First-principles data

r2SCAN predicts that TaCoAl5 [P4/mmm] has a formation energy from the elements of -0.31 eV atom⁻¹. PET-OMat-S (machine-learned potential) predicts that LaScPtPdZn4 [Amm2] has a formation energy from the elements of -0.60 eV atom⁻¹. RPA@r2SCAN gives InSbS2 [P4/mmm] a formation energy from the elements of -0.28 eV atom⁻¹. r2SCAN predicts that Ru2CoCu5 [P3m1] has a formation energy from the elements of 0.17 eV atom⁻¹. BLYP gives MgNiGe2 [Cmcm] (remark: doubtful: it includes the strain energy of another functional's geometry) a formation energy from the elements of -0.06 eV atom⁻¹. r2SCAN+SOC gives Hf4Ru5Zn [P4/mmm] a formation energy from the elements of -0.71 eV atom⁻¹. HSE06 predicts that LaYSbBi [R3m] has a formation energy from the elements of -1.34 eV atom⁻¹. HSE06 gives Mg2Cd2S3Se [P4/mmm] (remark: doubtful: it includes the strain energy of another functional's geometry) a formation energy from the elements of -1.03 eV atom⁻¹. r2SCAN predicts that V2CrN [P63/mmc] (remark: doubtful: a missing or small moment may come from starting with too little spin, or none) has a formation energy from the elements of -0.48 eV atom⁻¹. LDA predicts that Sn6AlGaN2 [Amm2] (remark: doubtful: it includes the strain energy of another functional's geometry) has a formation energy from the elements of 0.16 eV atom⁻¹. SevenNet-0 (machine-learned potential) predicts that Cs2GaH4F [P4/mmm] has a formation energy from the elements of -0.69 eV atom⁻¹. PBEsol gives Mn3STe2 [Imm2] (remark: not the ground state) a formation energy from the elements of -0.01 eV atom⁻¹. MACE-MPA-0 (machine-learned potential) gives LaLuCu2O6 [R32] a formation energy from the elements of -2.13 eV atom⁻¹. PBEsol predicts that Mg3NbIr4 [I4/mmm] has a formation energy from the elements of -0.42 eV atom⁻¹. optB88-vdW predicts that ZrMo2Se8 [P-3m1] has a formation energy from the elements of -0.35 eV atom⁻¹. PBEsol predicts that GeMoF6 [R-3] has a formation energy from the elements of -2.23 eV atom⁻¹. PBEsol gives NbWRh6 [P-3m1] a formation energy from the elements of -0.43 eV atom⁻¹. TPSS predicts that Mg2PbSnSe4 [P2/m] (remark: doubtful: it includes the strain energy of another functional's geometry) has a formation energy from the elements of -0.91 eV atom⁻¹. r2SCAN predicts that BiTe2 [C2/m] has a formation energy from the elements of -0.16 eV atom⁻¹. MACE-MPA-0 (machine-learned potential) gives Mo3Ir2Cu3 [R32] a formation energy from the elements of 0.12 eV atom⁻¹. MACE-MPA-0 (machine-learned potential) predicts that Fe4C2AsSe [P-6m2] has a formation energy from the elements of 0.14 eV atom⁻¹. PBEsol gives Mg2Zn5Se2Te5 [R3m] a formation energy from the elements of -0.59 eV atom⁻¹. HSE06 gives Cu2CdGeSeS3 [P1] (P1 ordering, 50% unlike pairs) a formation energy from the elements of -0.49 eV atom⁻¹. rev-vdW-DF2 predicts that HfVPt2Se8 [P2/m] (FM) (remark: doubtful: it includes the strain energy of another functional's geometry) has a formation energy from the elements of -0.60 eV atom⁻¹.